First-principles data

Task: estimate the r²SCAN+rVV10 result for one N atom on free-standing monolayer 1H-WS2 with one S vacancy in the upper face (where it lands from above).
Answer: ω_max of the guest (harmonic, fixed sheet) 602 cm-1, 2nd highest guest harmonic frequency in the rigid-sheet approximation 575 cm-1 and harmonic frequency of the adsorbate's 3rd highest mode (substrate held fixed) 574 cm-1